We ran HISS on a vacant As site close to the coherent, pseudomorphic Al0.25Ga0.75As/GaAs(001) interface (5.0 Å into Al0.25Ga0.75As from interface 1, local environment 1 Al + 3 Ga) (remark: one site in one model; a metastable level in HSE06; the defect moves or rebonds away from this site; includes a wider rearrangement of the stack; not converged with the cell's size; the same calculation in HSE06 missed its lab check) and found that its energy of the -2/-3 transition level relative to the valence-band edge of GaAs is 0.93 eV. When oxygen vacancy (V_O) in the vicinity of the HfO2/GaAs(110) interface (0.8 Å into the amorphous HfO2 from interface 1, the upper (110) face of GaAs against HfO2, at a site bonded to 1 Ga + 2 Hf) is calculated with TASK (remark: one site in one model; one charge is only metastable; a lower structure may be missing; the same calculation in HSE06 missed its lab check), the energy of the +2/+1 transition level relative to the valence-band edge of GaAs is -0.33 eV and the energy of the +2/0 transition level relative to the valence-band edge of GaAs is -0.39 eV. When a near-interface oxygen vacancy in the Al2O3/Ga-terminated GaAs(001) stack (0.1 Å into the amorphous Al2O3 from interface 2, the lower cation-terminated (001) face of GaAs against Al2O3, at a site bonded to 1 Al + 2 Ga) is calculated with HSE06 (remark: one site in one model; one charge is only metastable; this method missed its lab check), the energy of the +1/0 transition level relative to the valence-band edge of GaAs is -0.25 eV, the depth of the (+1/0) level below the GaAs conduction band minimum is 1.49 eV, the defect level (+1/0) above EV of a-Al2O3 is 2.52 eV and the trap level (+1/0) below EC of a-Al2O3 is 2.92 eV.